DFT results

isolated slab with 5 metal-atom layers built from bulk P42/nmc ZrO2 in the (101) orientation, ε∥ = +1.5% (biaxial), both faces clean, (hkl) in the 3.6 × 3.6 × 5.2 Å setting / one-shot HSE06 on r2SCAN+rVV10 orbitals and geometries (remark: not checked against measurements; it may have no barrier to the lower form; only metastable; the k-mesh can miss a band edge) / ionization energy averaged over both surfaces: 7.80 eV / average electron affinity (EA) of the top and bottom surfaces: 2.27 eV / calculated VBM–CBM gap (counting any surface states): 5.53 eV
freestanding (111)-oriented Hf0.5Zr0.5O2 thin film 2 cation layers thick, cut from the ferroelectric orthorhombic Pca2_1 phase, Ps along c, interleaved Hf and Zr atomic layers, H⁺(ads) on the negative surface and OH⁻(ads) on the positive, 1 each per 45 Å² cell / one-shot HSE06 on r2SCAN+rVV10 orbitals and geometries (remark: this method missed its lab check; sensitive to the arrangement of H; the k-mesh can miss a band edge) / ionisation energy from the bulk band edge (polarisation's positive face): 7.72 eV / ionization energy from the bulk VBM at the negative polar surface: 7.32 eV
a free-standing (010) film of 2 cation layers cut from antipolar orthorhombic (Pbca) HfO2, indexed on a 10.0 × 5.2 × 5.0 Å cell, bare / one-shot HSE06 on r2SCAN+rVV10 orbitals and geometries (remark: not checked against measurements; the film left that phase as it relaxed, and what it became depends on the search; the k-mesh can miss a band edge) / ionization energy averaged over both surfaces: 9.14 eV / average electron affinity (EA) of the top and bottom surfaces: 3.44 eV / calculated VBM–CBM gap (counting any surface states): 5.70 eV
free-standing brookite TiO2(001) slab with 6 cation layers, indexing cell: 9.2 × 5.4 × 5.1 Å, in-plane lattice: relaxed, reference area: as cut, surfaces: bare / one-shot HSE06 on r2SCAN+rVV10 orbitals and geometries (remark: not checked against measurements; the k-mesh can miss a band edge) / ionization energy averaged over both surfaces: 8.24 eV